{"compound": "perovskite (SrTiO3)_4 containing 1 substitutional Ba at Sr positions", "system": "(001) film at +3% biaxial strain, space group Pm, pseudocubic axes a ≤ b, single domain at 0 K and fixed strain", "method": "DFT-PBEsol", "remark": "the same calculation in r2SCAN+rVV10 missed its lab check; for one orientation of the dopants; the cell is polar, so this may be a frozen ferroelectric's response; omits the quantum motion that keeps real SrTiO3 non-polar", "out-of-plane dielectric constant between fields of ±1 MV/cm": 66.8, "electric-field-induced polarisation normal to the film plane at 1 MV/cm [μC/cm2]": 5.82, "stored energy density U (E = 1 MV/cm, out of plane) [J/cm³]": 2.87}
{"compound": "amorphous In-Ga-Zn oxide (In:Ga:Zn = 1:1:2)", "system": "O atom (bonded to 1 In and 3 Zn; to 1 Ga and 2 Zn without the defect; 2.38 Å from the defect) at interstitial H (charge -1; as a hydroxyl; nearest metals Zn at 2.4 Å, Zn at 2.5 Å, In at 2.7 Å, Zn at 2.8 Å and Zn at 3.3 Å)", "method": "HSE06 on r²SCAN geometries", "remark": "such values missed their lab check; a learned potential made the glass; metals trap two of the electrons, and in HSE06 such forms are almost never as stable as charge +1; includes a lasting rearrangement of the glass", "NQCC C_Q for ¹⁷O [MHz]": 1.70}
{"compound": "bare Ir(111) slab", "system": "Cl atom (in BCl2; bonded to B, and to Ir of the surface) of the adsorbed product of the step BCl3 → BCl2* + Cl*, coverage 0.98 per nm²", "method": "PBEsol ΔSCF on r²SCAN+rVV10 geometries", "remark": "its lab check passed, but had no case like this; the product may have lower forms", "Cl 2p3/2 XPS peak position on a Fermi-referenced binding-energy scale calibrated with one measured line [eV]": 198.69}
{"compound": "H/Si(001)-(2×1), H-covered everywhere but the reaction site", "system": "reaction Ga(C2H5)3(g) → Ga(C2H5)2* + C2H5* (dissociative adsorption) at the two atoms of one dimer (bare Si and bare Si), 2.36 nm² cell", "method": "r²SCAN+rVV10", "remark": "not checked against measurements", "reactant adsorption energy (negative if bound) [eV]": -1.18, "reaction energy from separated reactants to product [eV]": -3.16}
{"compound": "beta-silicon nitride", "space_group": "P63/m, hexagonal", "system": "Ge_N, on the N site with 3 Si neighbours at a mean 1.73 Å, net spin 0 μB at charge +1 and 1 μB at charge 0", "method": "DFT-HSE06", "remark": "one charge is never the lowest (negative U); other motions may carry the capture; such barriers missed their lab check, and real ones can be far lower", "Marcus-theory energy barrier to hole capture, initial charge 0 [eV]": 1.06}
{"compound": "gas-phase ion-pair formation e⁻ + GeCl2(py) → GeCl2⁻ + pyridine⁺ + e⁻", "system": "py: pyridine", "method": "PBE0-D3(BJ)//ωB97X-D3(BJ)", "remark": "not checked against measurements", "thermodynamic energy threshold E_thr at 0 K [eV]": 8.47}
{"compound": "an isolated pair of neutral Ne and W atoms", "system": "lowest electronic state found, head-on collision, by centre-of-mass energy", "method": "scalar-relativistic CCSD(T)", "remark": "not checked against measurements; lacks spin-orbit coupling, which matters here", "distance of closest approach r0 at E = 1 eV [Å]": 2.113, "distance of closest approach r0 at E = 3 eV [Å]": 1.740, "distance of closest approach r0 at E = 10 eV [Å]": 1.468, "distance of closest approach r0 at E = 30 eV [Å]": 1.222, "distance of closest approach r0 at E = 100 eV [Å]": 0.941, "distance of closest approach r0 at E = 300 eV [Å]": 0.717}
{"compound": "gas-phase reaction Cr(CO)5(NH3) → Cr(CO)5 + NH3", "method": "a collision-limit estimate on ωB97M-V//PBE0-D3(BJ)", "remark": "not checked against measurements", "log10 of an upper bound on the high-pressure rate constant in s⁻¹ at 200 °C": 5.4, "log10 of an upper bound on the high-pressure rate constant in s⁻¹ at 300 °C": 7.6, "log10 of an upper bound on the high-pressure rate constant in s⁻¹ at 400 °C": 9.1}
{"compound": "P42/nmc-phase ZrO2 whose cation sites are 6.25% Er and whose O sites are 1.56% vacant, the vacancies compensating the dopant", "system": "clamped to the polar phase's (001) plane at -2% biaxial strain, in its own lowest orientation, one quasi-random Zr30Er2O63 cell", "method": "r²SCAN+rVV10", "average AIM (Bader) charge of Er [e]": 2.23, "average AIM (Bader) charge of Zr [e]": 2.69, "average AIM (Bader) charge of O [e]": -1.35}
{"compound": "a-In-Ga-O (cation ratio In:Ga = 1:1)", "system": "Ga atom (bonded to 5 O; 3.16 Å from the defect) at an O vacancy (charge +2; the missing O was bonded to 1 In and 2 Ga; nearest metals Ga at 1.7 Å, Ga at 1.8 Å, In at 2.1 Å, Ga at 3.0 Å and Ga at 3.2 Å)", "method": "LAK on r²SCAN geometries", "remark": "such values missed their lab check; a learned potential made the glass", "C_Q(⁷¹Ga) [MHz]": 13.7}
{"compound": "amorphous InGaZnO4 quenched at 3 K/ps", "system": "Ga atom (bonded to 5 O at 1.83 to 2.15 Å), defect-free, quenched sample 1", "method": "LAK on r²SCAN geometries", "remark": "such values missed their lab check; a learned potential made the glass", "C_Q(⁷¹Ga) [MHz]": 9.5}
{"compound": "substitutional Br at a top-layer Si site of the Si-terminated CoSi2(111) surface", "system": "Br relaxes off the site", "method": "BEEF-vdW on rescaled rev-vdW-DF2 geometries", "remark": "the same calculation in rev-vdW-DF2 missed its lab check on pure metals; the thin clean slab is slightly more stable with its upper planes slid", "E_sub (Br from HBr(g) − ½H2(g), Si to Si(s)) [eV]": -0.18, "energy of the impurity at this site relative to the same kind of site 6.1 Å deep (negative means more stable here) [eV]": -3.60}
{"compound": "cyclic adsorbate cyclo[C(CHC)CHCHCHCH] on a Mo(110) slab", "method": "rev-vdW-DF2", "remark": "this method missed its lab check", "formation energy w.r.t. CH4(g) + H2(g) [eV]": 5.25}
{"compound": "α-AlF3(01-12) at the pentacoordinated surface site", "system": "reaction Al* + 3 F* + 2 C2H6(g) → Al vacancy + AlF(C2H5)2(g) + 2 HF(g) at a top Al atom (originally bonded to 5 F), 1.92 nm² cell", "method": "r²SCAN+rVV10", "remark": "this method missed its lab check on which materials etch", "ΔE_rxn per atom removed (overall reaction) [eV]": 9.70}
{"compound": "gas-phase dissociative electron attachment e⁻ + NEt3 → CH3CH2N(CH2)CH2CH3⁻ + CH3", "system": "parent molecule: triethylamine", "method": "PBE0-D3(BJ)//ωB97X-D3(BJ)", "remark": "not checked against measurements", "thermodynamic energy threshold E_thr at 0 K [eV]": 3.58}
{"compound": "(B + F)-doped rutile TiO2 (8-f.u. cell, 1 Ti replaced with B, 1 O replaced with F)", "system": "lowest arrangement found, stress-free, space group P1, the ideal rutile cell's axes a ≤ b", "method": "PBEsol on r²SCAN+rVV10 geometries", "remark": "not checked against measurements", "average Born effective charge of O along the a axis [e]": -2.74, "average O Born charge Z* parallel to b [e]": -2.63, "mean oxygen Born dynamical charge along c [e]": -3.36, "average Born effective charge of F along the a axis [e]": -1.79, "average F Born charge Z* parallel to b [e]": -1.94, "mean fluorine Born dynamical charge along c [e]": -1.50}
{"compound": "Ta3P", "space_group": "P42/nbc, tetragonal", "method": "r²SCAN+rVV10//rev-vdW-DF2", "remark": "not checked against measurements", "enthalpy of formation at 298 K from solid Ta and black phosphorus (harmonic approximation) [eV atom⁻¹]": -0.682}
{"compound": "rutile TiO2 codoped with 1 Be_Ti and 2 Ta_Ti per 16 f.u.", "system": "lowest arrangement found, stress-free, space group Cm, the ideal rutile cell's axes a ≤ b", "method": "DFT (LDA)", "remark": "the same calculation in PBEsol on the r2SCAN+rVV10 structure missed its lab check; the rutile cell is partly reconstructed; the rutile cell can't hold a distortion that may lower it", "optical dielectric constant along the a axis": 6.69, "relative permittivity at optical frequencies for E ∥ b": 6.77, "ε∞ along c": 7.75}
{"compound": "the reaction BF* + H* → HF* + B* on Rh(111)", "method": "RPBE//rev-vdW-DF2", "remark": "not checked against measurements", "energy change of the surface reaction, each species adsorbed on its own [eV]": 2.08}
{"compound": "α-quartz SiO2", "space_group": "P3221", "system": "C on Si's site next to interstitial H, charge 0, spin 1/2, about C1 symmetry, nucleus: Si with 4 O at 1.61 to 1.65 Å, 2.66 Å from the atom with the most spin", "method": "DD-PBE0 on HSE06 geometries", "remark": "this charge is never the stable one", "Voronoi atomic spin population ρ [electrons]": 0.003}
{"compound": "substitutional nitrogen (N_O) with additional hydrogen near the a-HfO2/a-InGaZn4O7 heterointerface", "system": "0.5 Å into the amorphous InGaZn4O7 from interface 1", "method": "HISS", "remark": "one site in one model; a metastable level in HSE06; the passivant doesn't stay bonded at the defect; its depth differs with its charge; the same calculation in HSE06 missed its lab check", "+1/0 trap level above the valence band edge of amorphous InGaZn4O7 [eV]": 1.94}
{"compound": "C interstitial near the SiO2/4H-SiC(11-20) interface", "system": "0.9 Å into the 4H-SiC from interface 1, bonded to 1 C + 2 Si at charge +2, bonded to 1 C + 3 Si at charge -2", "method": "DFT-r2SCAN", "remark": "one site in one model; one charge is only metastable; the defect moves or rebonds away from this site; the same calculation in HSE06 missed its lab check", "ε(+2/+1) − E_VBM, 4H-SiC [eV]": -0.28}
{"compound": "rock salt Zn0.67Mg0.33O with Y on 4.17% of the cation sites and compensating vacancies on 2.08% of the cation sites", "system": "stress-free, one quasi-random Zn29Mg16Y2O48 cell", "method": "r²SCAN+rVV10", "remark": "this method missed its lab check", "energy relative to the wurtzite phase [meV per formula unit]": -11.2}
{"compound": "CH3NH2 on tetragonal MoSi2(112) with Si termination", "method": "detailed balance with unit sticking on rev-vdW-DF2", "remark": "this method missed its lab check on binding energies", "log10 k_des (s⁻¹) at 200 °C": 4.3, "log10 k_des (s⁻¹) at 300 °C": 6.3, "log10 k_des (s⁻¹) at 400 °C": 7.8}